SrHfO3 (P4mm)
functional: DFT (r2SCAN)
Hf–O nearest-neighbor distance: 2.04 angstrom
Sr–O nearest-neighbor distance: 2.85 angstrom

Ca2La3Pd2 (C2/m)
functional: DFT (r2SCAN)
La–Pd nearest-neighbor distance: 2.99 angstrom
Ca–Pd nearest-neighbor distance: 3.15 angstrom

hexagonal Pd8Se (P-62m)
functional: DFT (r2SCAN)
Pd–Se nearest-neighbor distance: 2.59 angstrom
nearest-neighbour spacing d(Pd–Pd): 2.68 angstrom

tetragonal TaHfC2 (P4/mmm)
functional: DFT (r2SCAN)
Hf–C nearest-neighbor distance: 2.26 angstrom
Ta–C nearest-neighbor distance: 2.26 angstrom

hexagonal AgTl3I5 (P-62c)
functional: r²SCAN+rVV10
nearest-neighbour spacing d(I–I): 2.90 angstrom
Ag–I nearest-neighbor distance: 3.07 angstrom
Tl–I nearest-neighbor distance: 3.35 angstrom

orthorhombic AlZnNb (Amm2)
functional: DFT (r2SCAN)
nearest-neighbour spacing d(Zn–Zn): 2.41 angstrom
Zn–Al nearest-neighbor distance: 2.44 angstrom
Nb–Al nearest-neighbor distance: 2.92 angstrom

Cs3TiF7 (P4/mbm)
functional: DFT (r2SCAN)
Ti–F nearest-neighbor distance: 1.87 angstrom
Cs–F nearest-neighbor distance: 2.98 angstrom

trigonal Hg2KRbAs2 (P-3m1)
functional: r²SCAN+rVV10
Hg–As nearest-neighbor distance: 2.63 angstrom
K–Hg nearest-neighbor distance: 3.56 angstrom
Rb–As nearest-neighbor distance: 3.69 angstrom

orthorhombic Mo5Ta (Cmmm)
functional: DFT (r2SCAN)
nearest-neighbour spacing d(Mo–Mo): 2.72 angstrom
Ta–Mo nearest-neighbor distance: 2.76 angstrom

trigonal BiPbSbO6 (P-31c)
functional: DFT (r2SCAN)
Sb–O nearest-neighbor distance: 2.00 angstrom
Pb–O nearest-neighbor distance: 2.17 angstrom
Bi–O nearest-neighbor distance: 2.39 angstrom

Tl2OsBr4Cl2 (C2/m)
functional: r²SCAN+rVV10
Os–Cl nearest-neighbor distance: 2.30 angstrom
Os–Br nearest-neighbor distance: 2.50 angstrom
Tl–Cl nearest-neighbor distance: 3.33 angstrom

La2SeCl2 (R-3m)
functional: r²SCAN+rVV10
La–Cl nearest-neighbor distance: 2.95 angstrom
La–Se nearest-neighbor distance: 2.97 angstrom